Relaxed structures from a DFT study of a free-standing (001) film of 6 cation layers cut from polar orthorhombic (Pca21) HfO2; polar axis c, at -1.5% biaxial strain, bare, faces named by its polarization as cut

They can include metastable forms, forms that only their symmetry keeps from distorting, and reference structures, such as a clean host or a free molecule. Many lattices were held, and may come from another functional. Learned potentials proposed many of the starting structures, and made any amorphous part.

A film (12 Hf and 24 O atoms), relaxed in r2SCAN+rVV10:
36
Lattice="4.9395 0 0 0 5.1464 0 0 0 29.2" pbc="T T F"
O 2.362 0.657 7.002
O 4.81 3.387 7.163
Hf 3.581 1.942 7.893
Hf 1.132 4.619 8.106
O 2.371 3.193 8.777
O 0.04 1.016 9.02
O 2.504 0.734 9.618
O 0.156 3.725 9.869
Hf 1.409 2.222 10.507
Hf 3.895 5.005 10.837
O 2.61 3.537 11.46
O 4.933 1.392 11.767
O 2.465 1.107 12.208
O 4.89 4.033 12.52
Hf 3.523 2.632 13.167
Hf 1.085 0.232 13.484
O 2.64 4.185 14.148
O 4.806 1.619 14.429
O 2.325 1.54 14.831
O 0.242 4.299 15.179
Hf 3.528 0.174 15.83
Hf 1.062 2.669 16.065
O 2.706 3.716 16.764
O 4.792 1.299 17.026
O 2.333 1.249 17.482
O 0.198 3.756 17.774
Hf 3.561 2.611 18.451
Hf 1.098 0.153 18.704
O 2.517 4.023 19.455
O 4.887 1.564 19.599
O 2.448 1.505 20.228
O 0.15 4.304 20.435
Hf 1.387 2.962 21.203
Hf 3.844 0.45 21.269
O 2.625 4.211 22.131
O 0.108 1.735 22.198

A film (12 Hf and 24 O atoms), relaxed in r2SCAN+rVV10:
36
Lattice="4.9395 0 0 0 5.1464 0 0 0 28.6" pbc="T T F"
O 4.449 1.736 6.996
O 0.484 4.309 6.996
Hf 0.92 0.81 8.002
Hf 4.011 3.383 8.002
O 2.397 2.121 8.843
O 2.535 4.694 8.844
O 0.01 2.245 9.457
O 4.922 4.819 9.457
Hf 3.477 0.923 10.296
Hf 1.455 3.496 10.296
O 1.956 0.121 11.317
O 2.976 2.694 11.316
O 4.419 0.777 12.121
O 0.512 3.351 12.12
Hf 3.898 2.553 13.138
Hf 1.033 5.126 13.138
O 2.429 1.266 14.041
O 2.502 3.84 14.041
O 0.032 1.335 14.558
O 4.899 3.908 14.559
Hf 3.503 0.048 15.462
Hf 1.429 2.621 15.461
O 2.982 1.824 16.479
O 1.95 4.397 16.479
O 0.506 2.479 17.283
O 4.425 5.052 17.283
Hf 3.925 1.677 18.303
Hf 1.007 4.25 18.304
O 2.452 0.354 19.143
O 2.48 2.927 19.143
O 0.065 0.478 19.757
O 4.866 3.051 19.756
Hf 1.542 1.789 20.598
Hf 3.39 4.362 20.598
O 2.953 0.862 21.604
O 1.979 3.436 21.604
